Calculated properties

formula & space group & case & theory & remark & result \\
\hline
Zn$_3$PAs & Cmme & - & MS2 & - & N(E) within ~0.2 eV of E$_F$ 0.156 states/eV per atom \\
cubic GaN & - & ε_[111] = +1.5%, uniaxial & revPBE & - & E$_{strain}$ 2.682 meV atom⁻¹; uniaxial stress σ (positive in tension) 4.798 GPa \\
V$_6$Na$_3$N$_{11}$ & P4bm & ε_[100] = -3%, uniaxial & PBEsol & - & cell volume per atom 13.7 Å³ per atom \\
Ti$_2$HfSr$_3$O$_9$ & P4/mmm & under an applied pressure of 5 GPa & PBEsol & - & cell volume per atom 12.2 Å³ per atom \\
TaPtTe4 & P2/m & - & PBE & doubtful: it includes the strain energy of another functional's geometry & enthalpy of formation -0.22 eV atom⁻¹ \\
In2SeS & R3m & - & PBE+D3(BJ) & - & calculated E$_g$ 0.50 eV \\
Al$_4$Ba & I4/mmm & - & LDA & - & N(E) within ~0.2 eV of E$_F$ 0.266 states/eV per atom \\
AlGa$_4$As$_4$Sb & Imm2 & - & GFN1-xTB (tight binding) & - & cell volume per atom 24.5 Å³ per atom \\
GeZn$_2$PAs & P4mm & - & PET-OMat-S (machine-learned potential) & - & cell volume per atom 20.9 Å³ per atom \\
SnRbCsI$_6$ & F$\bar{4}$3m & ε_[111] = +2.25%, uniaxial & PBEsol+D3(BJ) & - & E$_{strain}$ 1.714 meV atom⁻¹; uniaxial stress σ (positive in tension) 0.623 GPa \\
SnZrMoSe6 & P3m1 & - & rSCAN & - & N(E) within ~0.2 eV of E$_F$ 0.232 states/eV per atom \\
ZrHfSr$_2$O$_6$ & P4/mmm & under an applied pressure of 5 GPa & WC & - & calculated lowest direct bandgap 3.536 eV \\